Calculated properties

pristine tungsten (110) substrate, surface W atom (bonded to 10 W, and to N of the adsorbate; 0.1 Å above the adsorbate-free surface's top heavy atom) beside intact adsorbed NH3, adsorbed at a surface density of 0.88 × 10¹⁴ per cm²; r2SCAN ΔSCF on r2SCAN+rVV10 geometries (remark: its lab check passed, but had no case like this); W 4f7/2 binding energy (referenced to the Fermi level, calibrated to one measured line) 31.34 eV; W 4f7/2 relative binding energy (substrate line set to zero) -0.05 eV; initial-state component of the W 4f7/2 binding energy shift with respect to the substrate line 0.14 eV; relaxation contribution to the W 4f7/2 chemical shift with respect to the substrate peak -0.19 eV